Computed values

[r2SCAN+rVV10] hydrogen-covered Si(001)-(2×1) surface, apart from the reaction site, with one arsenic atom directly underneath that site, reaction Si2H6(g) → SiH3* + SiH3* (dissociative adsorption) at the two atoms of one dimer (bare Si and bare Si), 2.36 nm² cell: Si-Si distance at the transition state (a bond that the reaction forms, shorter of two) = 2.50 Å, Si-Si distance at the transition state (a bond that the reaction forms, longer of two) = 2.88 Å, TS bond length of the Si–Si bond that is cleaved = 2.47 Å, lower bound on the magnitude of the imaginary frequency at the transition state = 258 1/cm
[r2SCAN+rVV10] clean Si(001)-(2×1) surface, ε_xx = ε_yy = −3.0%, reaction SiH3CH3(g) → SiH2CH3* + H* (dissociative adsorption) at the two atoms of one dimer (bare Si and bare Si), 2.22 nm² cell: d(Si–Si) at the TS (bond formed) = 2.77 Å, d(H–Si) at the TS (bond formed) = 1.58 Å, transition-state interatomic distance of the Si–H bond broken in the reaction = 1.78 Å, lower bound on the magnitude of the imaginary frequency at the transition state = 168 1/cm
[r2SCAN+rVV10] Cl/Si0.5Ge0.5(100)-(2×1) (two Cl per dimer, one on each atom), reaction SiH3Me → SiH2Me* + H* (SiH3Me = methylsilane), 1.22 nm² cell (remark: one random arrangement of the alloy): Si-Si separation at the saddle point (bond formed in the reaction) = 2.67 Å, d_TS(H–Ge) of the bond formed in the reaction = 2.08 Å, Si–H separation at the saddle point for the bond that breaks = 1.83 Å, lower bound on ν_imag of the transition state = 804 1/cm
[r2SCAN+rVV10] otherwise hydrogen-terminated Si(001) 2x1 surface, reaction SiH2Cl2(g) → SiH2Cl* + Cl* (dissociative adsorption; SiH2Cl goes to the Si atom and Cl to the Sb atom) at the two atoms of one dimer (bare Si and bare Sb), 2.36 nm² cell (remark: other bonds change too; the surface rearranged as it relaxed): d(Si–Si) at the TS (bond formed) = 2.37 Å, d(Cl–Sb) at the TS (bond formed) = 3.27 Å, transition-state interatomic distance of the Si–Cl bond broken in the reaction = 2.50 Å, lower bound on the magnitude of the imaginary frequency at the transition state = 236 1/cm
[r2SCAN+rVV10] bare Si0.25Ge0.75(001)-2×1 surface, reaction SiH3CH3(g) → SiH2CH3* + H* (dissociative adsorption) at the two atoms of one dimer (bare Si and bare Si), 2.51 nm² cell (remark: one random arrangement of the alloy): d(Si–Si) at the TS (bond formed) = 2.80 Å, d(H–Si) at the TS (bond formed) = 1.60 Å, transition-state interatomic distance of the Si–H bond broken in the reaction = 1.73 Å, lower bound on the magnitude of the imaginary frequency at the transition state = 140 1/cm
[r2SCAN+rVV10] otherwise hydrogen-terminated silicon (001)-(2×1) with one gallium atom in the nearest equivalent top site not bonded to the reaction site, reaction Si2H6(g) → SiH3* + SiH3* (dissociative adsorption) at the two atoms of one dimer (bare Si and bare Si), no H on Ga, 2.36 nm² cell: Si-Si distance at the transition state (a bond that the reaction forms, shorter of two) = 2.56 Å, Si-Si distance at the transition state (a bond that the reaction forms, longer of two) = 2.92 Å, TS bond length of the Si–Si bond that is cleaved = 2.44 Å, lower bound on the magnitude of the imaginary frequency at the transition state = 223 1/cm
[r2SCAN+rVV10] clean Si(001)-(2×1) with a single subsurface Sn dopant atom just under the site, reaction SiH3CH3(g) → SiH2CH3* + H* (dissociative adsorption) at the two atoms of one dimer (bare Si and bare Si), 2.36 nm² cell: d(Si–Si) at the TS (bond formed) = 2.79 Å, d(H–Si) at the TS (bond formed) = 1.58 Å, transition-state interatomic distance of the Si–H bond broken in the reaction = 1.76 Å, lower bound on the magnitude of the imaginary frequency at the transition state = 160 1/cm
[r2SCAN+rVV10] bilayer-stepped 4H-SiC(000-1), otherwise H-saturated, reaction SiHCl3(g) → SiCl3* + H* (dissociative adsorption) at two neighbouring atoms of a step's edge (bare Si and bare Si), 2.62 nm² cell (remark: a structure isn't fully relaxed; its electronic state is in doubt): d(Si–Si) at the TS (bond formed) = 4.70 Å, d(H–Si) at the TS (bond formed) = 2.03 Å, transition-state interatomic distance of the Si–H bond broken in the reaction = 1.60 Å, lower bound on the magnitude of the imaginary frequency at the transition state = 211 1/cm